First-principles data

At the r2SCAN + SOC level, negative charge carriers (e⁻) in Al2GeO4 (space group No. 40) shows a thermoelectric power at 600 K and a carrier density of 1e+18 cm⁻³ of -661 μV K⁻¹, a thermoelectric power at 600 K and a carrier density of 1e+19 cm⁻³ of -464 μV K⁻¹, a thermoelectric power at 600 K and a carrier density of 1e+20 cm⁻³ of -277 μV K⁻¹ and a thermoelectric power at 600 K and a carrier density of 1e+21 cm⁻³ of -117 μV K⁻¹.